Task: estimate the r²SCAN+rVV10 result for the reaction SiH3Cl(g) → SiH2Cl* + H* (dissociative adsorption) at the two atoms of one dimer (bare Ge and bare Ge) on clean germanium (001) surface with a 2×1 reconstruction (lateral cell area of 2.56 nm²).
Answer: Si-Ge bond length of the newly formed bond in the product 2.37 angstrom and H-Ge bond length of the newly formed bond in the product 1.54 angstrom

Q: What does r²SCAN+rVV10 give for the reaction SiCl4(g) → SiCl3* + Cl* (dissociative adsorption) at the two atoms of one dimer (bare Ge and bare Ge) on otherwise H-covered Si(001)-2×1 (2.36 nm² cell)?
A: The Si-Ge bond length of the newly formed bond in the product is 2.36 angstrom and the Cl-Ge bond length of the newly formed bond in the product is 2.19 angstrom.